Simulation summary

compound, space group, case, experiment, functional, calculated energy band gap [eV]
MoSTe, R3m, -, -, PBE+D3(BJ), 0.35
Pb₂ZrTiO₆, P4mm, under biaxial strain of -2% in the (001) plane, -, DFT-HSE06, 2.97
rock-salt BaSe, Fm-3m, at 0.5 GPa, "BaSe (NaCl type, Fm-3m) at ambient pressure: band gap = 3.42 eV (single crystal, 2 K, indirect, X conduction band to Gamma valence band)", GW (G₀W₀@LDA), 2.98
Cs₂TaNbO₆, P4/mmm, -, -, HSE06@PBE, 3.11
Ag2GeO2, C2/c, -, -, HSE06@PBE, 2.03
SnGe₃, P3m1, shear strain of +1.5% between the [11̄00] and [112̄0] directions, -, PW91, 0.00
SnGeC2, Cm, "+1% biaxial strain in the (001) plane, other dimensions held", -, HSE06@PBE, 2.65
IrIn, Pm3̄m, under biaxial strain of +1% in the (001) plane, -, WC, 0.00
ferroelectric orthorhombic ZrO₂, -, -, ZrO2 (phase not stated): band gap = 5.8 eV (gate oxide), DFT-PBEsol, 3.86
CuGaSn₂O₆, Pmm2, -, -, HSE03, 0.00
Sc₃In₂GaN₆, R3, -, -, GW (G₀W₀@PBE), 2.20
TiBiI, P3m1, at 1 GPa, -, DFT (LDA), 0.00